{"compound": "pristine platinum (111) surface", "system": "one impact of a neutral 6.8 eV Xe atom, incidence angle 30° from the surface normal, impact parameters 1.38 and 1.86 Å to two top-layer Pt atoms, slab at 0 K, depth measured from the topmost host atom, positive inward", "method": "r²SCAN molecular dynamics", "remark": "one trajectory, not a mean", "rise in potential energy 368.6 fs into the simulation [eV]": 1.16}
{"compound": "pristine tungsten (110) surface", "system": "one impact of a neutral 50 eV Ar atom, normal incidence, impact parameters 0.87 Å to top-layer W and 0.84 Å to W at depth 2.1 Å, slab at 0 K, depth measured from the topmost host atom, positive inward", "method": "r²SCAN molecular dynamics", "remark": "one trajectory, not a mean", "rise in potential energy 0.8 fs into the simulation [eV]": -0.03, "rise in potential energy 5 fs into the simulation [eV]": 0.00, "rise in potential energy 9.2 fs into the simulation [eV]": 0.22, "rise in potential energy 13.4 fs into the simulation [eV]": 1.28, "rise in potential energy 17.7 fs into the simulation [eV]": 8.12, "rise in potential energy 22.9 fs into the simulation [eV]": 29.31}
{"compound": "fluorinated monoclinic HfO2(-111), with 18.3 F per nm²", "system": "one impact of a neutral 5 eV Cl atom, incident along the normal, on a line that passes 1.14 Å from F 1.0 Å above the top and 1.30 Å from Hf 0.5 Å below the top, slab at 0 K, depths below the host's highest atom, negative above it", "method": "r²SCAN molecular dynamics", "remark": "the total energy wasn't well conserved; one trajectory, not a mean", "rise in potential energy 336.8 fs into the simulation [eV]": 2.26, "rise in potential energy 378.8 fs into the simulation [eV]": 1.72}
{"compound": "graphite(0001) slab", "system": "one impact of a neutral 14 eV Ar atom, incidence angle 60° from the surface normal, impact parameters 1.62 and 0.99 Å to two top-layer C atoms, slab at 0 K, depth measured from the topmost host atom, positive inward", "method": "r²SCAN molecular dynamics", "remark": "one trajectory, not a mean", "rise in potential energy 51.2 fs into the simulation [eV]": 2.78, "rise in potential energy 70.5 fs into the simulation [eV]": 2.72, "rise in potential energy 89.8 fs into the simulation [eV]": 2.48, "rise in potential energy 109 fs into the simulation [eV]": 2.39, "rise in potential energy 128.2 fs into the simulation [eV]": 2.61, "rise in potential energy 170.3 fs into the simulation [eV]": 1.66}
{"compound": "H-modified Si(100) (3.4 H atoms/nm² added to the clean p(2×2) buckled-dimer surface)", "system": "recoil ejection of SiH from the surface, single 9.649 eV recoil event, entire SiH fragment knocked perpendicularly away from the surface, initially held by 3 Si–Si bonds with its Si atom 1.39 Å lower than the highest atom, lateral cell area 1.18 nm², 0 K", "method": "r²SCAN molecular dynamics", "rise in potential energy 6.85 fs into the simulation [eV]": 1.05, "rise in potential energy 14.2 fs into the simulation [eV]": 3.11, "rise in potential energy 22.88 fs into the simulation [eV]": 5.06, "rise in potential energy 32.7 fs into the simulation [eV]": 6.10, "rise in potential energy 44.52 fs into the simulation [eV]": 6.14, "rise in potential energy 59.79 fs into the simulation [eV]": 6.67}
{"compound": "Si0.5Ge0.5(100)-(2×1), with one H on each dimer atom, then modified (H replaced by F: 1.6 per nm²)", "system": "recoil ejection of SiF from the surface, 7.469 eV of recoil energy imparted along the outward normal to the entire SiF moiety, attached via 3 Si–Ge bonds with its Si lying 1.53 Å beneath the topmost atom, 1.22 nm² simulation cell, 0 K, single run", "method": "r²SCAN molecular dynamics", "rise in potential energy 110.8 fs into the simulation [eV]": 5.78, "rise in potential energy 139.3 fs into the simulation [eV]": 6.04, "rise in potential energy 173.8 fs into the simulation [eV]": 6.19}
{"compound": "SiO2(101) (α-cristobalite) with a surface F density of 4.9 nm⁻²", "system": "recoil ejection of O from the surface, kick 25° from the outward normal at a random open azimuth to the O atom, which has 2 O-Si bonds to the surface and lies 1.42 Å below the highest atom, 1.63 nm² cell at 0 K, one trajectory after a recoil of 14.03 eV", "method": "r²SCAN molecular dynamics", "rise in potential energy 5.02 fs into the simulation [eV]": 2.85, "rise in potential energy 10.07 fs into the simulation [eV]": 6.49, "rise in potential energy 16.63 fs into the simulation [eV]": 8.65, "rise in potential energy 24.85 fs into the simulation [eV]": 9.47, "rise in potential energy 34.47 fs into the simulation [eV]": 10.47, "rise in potential energy 45.4 fs into the simulation [eV]": 11.03}